First-principles data

H-covered Ge(110) surface, apart from the reacting sites, reaction Cl* + H* → HCl(g) (recombinative desorption) at two bonded surface atoms (Ge-Cl and Ge-H), slab model with a 1.36 nm² lateral cell by HSE06-D3(BJ)//r2SCAN+rVV10 with a ωB97M-V cluster correction (remark: r2SCAN+rVV10 missed its lab check on barriers) -> energy barrier 2.22 eV, activation energy of the reverse reaction starting from the adsorbed products 0.35 eV, max(E_j − E_i) over all states i and later states j of the reaction path, including the desorbed state 2.22 eV
hydroxylated monoclinic ZrO2(001), with 7.5 bridging OH per nm², reaction O-H* + HfCl4 → O-HfCl3* + HCl (first ligand exchange), 1.07 nm² cell by HSE06-D3(BJ)//r2SCAN+rVV10 (remark: r2SCAN+rVV10 missed its lab check on barriers; a higher saddle may lie on the way; a lower path may exist; the saddle covers only a later part of the step) -> surface reaction barrier from the adsorbed reactant, E_act 1.28 eV, TS energy vs. separated reactants -1.71 eV, activation energy of the reverse reaction starting from the adsorbed products 0.62 eV
amorphous SiO2 with 4.1 F per nm², reaction F* + aniline → NHPh* + HF, 1.45 nm² cell by optB88-vdW//r2SCAN+rVV10 (remark: r2SCAN+rVV10 missed its lab check on barriers; one patch of a glass that a learned potential made; the slab has a lower form) -> E_TS − E_IS, with the adsorbed state as initial state (IS) 1.54 eV, apparent activation energy relative to the separated reactants 0.66 eV
mono-H-terminated Si(111), one H per top-layer Si, etch step (*Si)GeCl3 + H(g) → *Si• + GeHCl3(g) (H• breaking the last Ge-Si back bond, from the Ge side), periodic surface cell, 1.15 nm² in area by RPBE//r2SCAN+rVV10 (remark: r2SCAN+rVV10 missed its lab check on barriers; its electronic state is in doubt; semilocal DFT tends to lower or remove radicals' barriers; the saddle covers only a later part of the step) -> barrier height measured from the initial state of the reaction path 0.17 eV, largest cumulative energy rise from any state to a later one on the reaction and desorption pathway 0.17 eV
clean Si(001)-2×1 at an in-plane strain of −3.0%, reaction Al (second layer) + Si (top layer) → Al (top layer) + Si (second layer) (direct exchange between the top two layers; the two bonded atoms swap places directly, with no adatom or vacancy to help), slab model with a 2.22 nm² lateral cell by RPBE//r2SCAN+rVV10 (remark: not checked against measurements; its electronic state is in doubt; the reference surface relaxed to a lower form) -> energy barrier 0.88 eV, reverse reaction barrier measured from an intermediate 1.47 eV
Si3N4 (amorphous, surface NH2: 4.3 nm⁻², surface NH: 4.3 nm⁻²), etch step (*N)2(*NH)Si(NH2) + HF(g) → (*N)2SiF(NH2)···*NH2 (HF adding across the Si-N back bond (to *NH)), at the Si that starts bonded to N at 1.71, N at 1.71, N at 1.81 and N at 1.85 Å, 1.16 nm² cell by r2SCAN+rVV10 (remark: this method missed its lab check on barriers; a lower path may exist; its edge-sharing tetrahedra may be unusually reactive; one patch of a glass that a learned potential made; one site of one small amorphous model; the surface is metastable, as it has a lower form) -> E(TS) − E(adsorbed reactants) 1.67 eV, E_TS (relative to separated reactants) 0.73 eV
amorphous HfO2 surface with an OH density of 6.7 nm⁻², reaction tBuCOOH → O2CtBu* + H* (by O-H scission; tBuCOOH = pivalic acid), 1.19 nm² of surface per supercell by ωB97M-V//r2SCAN+rVV10 (remark: r2SCAN+rVV10 missed its lab check on barriers; a lower path may exist; an unconfirmed saddle; one patch of a glass that a learned potential made; other bonds change too) -> E_TS − E_IS, with the adsorbed state as initial state (IS) 0.22 eV, apparent activation energy relative to the separated reactants -1.36 eV
otherwise H-covered 4H-SiC(0001) with bilayer steps, reaction PH2* → PH* + H* (decomposition of an adsorbed fragment; the group's H moves to a surface C atom that is two bonds from its site) at two neighbouring atoms of a step's edge (C-PH2 and bare C), 2.62 nm² cell by rev-vdW-DF2//r2SCAN+rVV10 (remark: r2SCAN+rVV10 missed its lab check on barriers) -> forward barrier from the beginning of the reaction path 0.44 eV, energy barrier of the reverse step 1.46 eV
Al(111) with 0.9 Cl per nm² on its terrace, etch step *Al + *Cl → AlCl(g) (the Al is an adatom, and takes Cl from the terrace), 1.10 nm² cell by RPBE//r2SCAN+rVV10 (remark: not checked against measurements; the saddle may be that of another motion) -> reaction barrier 0.04 eV, E_a,rev (from the adsorbed products) 0.09 eV, largest cumulative energy rise from any state to a later one on the reaction and desorption pathway 0.62 eV
clean Mo(110) surface, reaction BuSH → C4H9S* + H* (BuSH = butanethiol), 1.12 nm² of surface per supercell by r2SCAN+rVV10 (remark: this method missed its lab check on barriers) -> E_TS − E_IS, with the adsorbed state as initial state (IS) 0.15 eV, apparent activation energy relative to the separated reactants -1.90 eV
clean Co(0001) surface, reaction HfCp(OMe)3 → C8H13HfO3* + H* (by C-H scission; HfCp(OMe)3 = (cyclopentadienyl)trimethoxohafnium), 0.84 nm² of surface per supercell by RPBE//r2SCAN+rVV10 (remark: r2SCAN+rVV10 missed its lab check on barriers; crowded by its periodic images) -> E_TS − E_IS, with the adsorbed state as initial state (IS) 0.89 eV, apparent activation energy relative to the separated reactants 1.72 eV
unpassivated Cu2O(111) surface, ligand transfer O* + SF4 → O-SF3* + F*, which hands F to a top Cu atom (originally bonded to 1 O), periodic surface cell, 1.24 nm² in area by RPBE//r2SCAN+rVV10 (remark: not checked against measurements; a barrierless path may exist; much of the barrier may be the way back from a partly reacted state) -> forward activation barrier starting from the adsorbed reactant 0.80 eV, E_TS relative to the separated reactants 0.63 eV
clean Re(0001) surface, etch step HF(g) → F (on 3 Re) + H (on 3 Re) (HF breaking its H-F bond), periodic surface cell, 1.05 nm² in area by RPBE//r2SCAN+rVV10 (remark: not checked against measurements) -> forward activation barrier starting from the adsorbed reactant 0.33 eV, E_TS relative to the separated reactants 0.38 eV, E_b,rev 1.07 eV, overall activation energy, taken as the largest climb from any state to a later one 0.38 eV
clean W(110) surface, reaction WCl5 → WCl4* + Cl* at a full inhibitor layer of acetic acid (bound by AcOH → C2H3O2* + ½ H2; 7.4 per nm²), less one molecule per cell,, 1.48 nm² of surface per supercell by r2SCAN+rVV10 (remark: not checked against measurements; the adsorbed precursor is ionized, so this holds only at about one per cell; the inhibitors move aside, over an unknown barrier) -> E_TS − E_IS, with the adsorbed state as initial state (IS) 1.86 eV
pristine (100) surface of TiN, reaction toluidine → C7H8N* + H* (by N-H scission, with the H going to the surface's N; toluidine = p-toluidine), 1.16 nm² of surface per supercell by rev-vdW-DF2//r2SCAN+rVV10 (remark: r2SCAN+rVV10 missed its lab check on barriers) -> E_TS − E_IS, with the adsorbed state as initial state (IS) 0.92 eV, apparent activation energy relative to the separated reactants -0.38 eV
clean InN(11-20), reaction Be (adatom) + In (top layer) → Be (top layer) + In (adatom) (an adatom's exchange into the top layer), 1.40 nm² cell by r2SCAN+rVV10 (remark: not checked against measurements) -> energy barrier 0.62 eV, reverse reaction barrier measured from an intermediate 2.85 eV, overall reaction barrier, maximum energy rise from any state to a subsequent state 0.62 eV
amorphous Al2O3 surface with an OH density of 7.2 nm⁻², reaction O-H* + SiMe(NMe2)3 → O-SiMe(NMe2)2* + HNMe2 (SiMe(NMe2)3 = tris(dimethylamino)(methyl)silane), 1.11 nm² of surface per supercell by HSE06-D3(BJ)//r2SCAN+rVV10 (remark: r2SCAN+rVV10 missed its lab check on barriers; a higher saddle may lie on the way; one patch of a glass that a learned potential made; the slab has a lower form) -> E_TS − E_IS, with the adsorbed state as initial state (IS) 0.82 eV, apparent activation energy relative to the separated reactants -0.28 eV
Si0.5Ge0.5(100)(2×1) with one H per dimer atom, etch step (*Ge)2(*SiH)GeH + I(g) → (*Ge)2(*SiH)Ge• + HI(g) (I• taking H), periodic surface cell, 1.22 nm² in area by r2SCAN+rVV10 (remark: this method missed its lab check on barriers; a barrierless path may exist; a lower path may exist; no saddle was found; one random arrangement of the alloy; semilocal DFT tends to lower or remove radicals' barriers) -> forward activation barrier starting from the adsorbed reactant 0.41 eV
H-terminated GaN(0001) apart from the reaction site, reaction OH* + H* → O* + H2(g) (elimination from an adsorbed fragment; the group's H leaves with the other site's H) at two neighbouring top atoms (Ga-OH and Ga-H), fractional H surface coverage 0.75, slab supercell with 1.05 nm² surface area per side by rev-vdW-DF2//r2SCAN+rVV10 (remark: not checked against measurements; the surface rearranged as it relaxed) -> energy barrier 1.35 eV, activation energy of the reverse reaction starting from the adsorbed products 0.34 eV
clean Ru(10-10) surface, reaction BuSH → C4H9S* + H* (by C-H scission; BuSH = butanethiol), 0.92 nm² of surface per supercell by r2SCAN+rVV10 (remark: this method missed its lab check on barriers; its electronic state is in doubt; r2SCAN+rVV10's magnetism here may be an artefact) -> E_TS − E_IS, with the adsorbed state as initial state (IS) 0.62 eV, apparent activation energy relative to the separated reactants -1.68 eV
a-MgSiO3, reaction Si-O + H2O → Si-OH + H-O of one molecule with one Si-O bond, at one 1.6 Å bond chosen for a low-energy saddle point, where the Si under attack has 4 O neighbours and the leaving O has 1 Si and 3 Mg, its other bonds lying at 116°, 118° and 139° to this one by rev-vdW-DF2 on r2SCAN+rVV10 geometries (remark: barely checked against measurements; a learned potential made the glass; other bonds change too; probably about 0.2 eV too low, to judge by coupled cluster on molecules; the search is unsure in glasses with a metal; includes the molecule's move from another atom, where it may react more easily; the attacked bond doesn't fully break) -> E_act with respect to the molecule's most favorable state next to the bond 1.16 eV
disordered RuO2 layer on Ru(0001), with 3.8 OH per nm² (a model of ruthenium's native oxide), reaction Hacac → acac* + H* (by O-H scission; Hacac = acetylacetone (enol)), 1.57 nm² cell by RPBE//r2SCAN+rVV10 (remark: r2SCAN+rVV10 missed its lab check on barriers; a lower path may exist; its electronic state is in doubt; one patch of a glass that a learned potential made) -> E_TS − E_IS, with the adsorbed state as initial state (IS) 0.68 eV, apparent activation energy relative to the separated reactants 1.34 eV
Ir(111) clean surface, reaction MoO2Cl2 → MoOCl2* + O* (dissociative adsorption), slab model with a 1.02 nm² lateral cell by r2SCAN+rVV10 (remark: this method missed its lab check on barriers; a lower path may exist) -> surface reaction barrier from the adsorbed reactant, E_act 0.22 eV, TS energy vs. separated reactants -1.31 eV, energy barrier of the reverse step 0.23 eV, overall reaction barrier, maximum energy rise from any state to a subsequent state 0.22 eV
Pt(111), with a quarter layer of O in fcc hollows (2×2), reaction Ru(dmbd)(CO)3 → Ru(dmbd)(CO)2* + CO* (dissociative adsorption; dmbd = 2,3-dimethylbutadiene), 1.07 nm² cell by rev-vdW-DF2//r2SCAN+rVV10 (remark: r2SCAN+rVV10 missed its lab check on barriers; a barrierless path may exist) -> surface reaction barrier from the adsorbed reactant, E_act 0.31 eV, TS energy vs. separated reactants -0.92 eV, energy barrier of the reverse step 0.81 eV, overall reaction barrier, maximum energy rise from any state to a subsequent state 0.31 eV
hydrogenated amorphous silicon, with 10% H (modelled as H12Si108), reaction Si-H + H2O → Si-OH + H2 of one molecule with one Si-H bond, at one 1.5 Å bond picked for a low product, with the attacked Si bonded to 1 H and 3 Si, and the leaving H to 1 Si by rev-vdW-DF2 on r2SCAN+rVV10 geometries (remark: barely checked against measurements; a learned potential made the glass; probably about 0.2 eV too low, to judge by coupled cluster on molecules) -> E_act with respect to the molecule's most favorable state next to the bond 1.30 eV
clean Cu(100) surface, etch step SF6(g) → 2 F (each on 2 Cu) + SF4 (on 1 Cu), where the SF4 is held only through its F, with no bond from its S to the surface (SF6 breaking its S-F bond), periodic surface cell, 1.01 nm² in area by r2SCAN+rVV10 (remark: not checked against measurements; a structure isn't fully relaxed) -> forward activation barrier starting from the adsorbed reactant 0.35 eV, E_TS relative to the separated reactants 0.09 eV, E_b,rev 2.73 eV, overall activation energy, taken as the largest climb from any state to a later one 0.35 eV
clean GaP (110) facet, reaction Mg(C5H5)2(g) → MgC5H5* + C5H5* (dissociative adsorption; MgC5H5 goes to the Ga atom and C5H5 to the P atom) at two top atoms that surface each other across a trough (bare Ga and bare P), slab model with a 1.25 nm² lateral cell by ωB97M-V//r2SCAN+rVV10 (remark: r2SCAN+rVV10 missed its lab check on barriers; the saddle covers only part of the step) -> surface reaction barrier from the adsorbed reactant, E_act 1.30 eV, TS energy vs. separated reactants 0.20 eV, reverse barrier (from the adsorbed state) 0.22 eV, overall reaction barrier, maximum energy rise from any state to a subsequent state 1.30 eV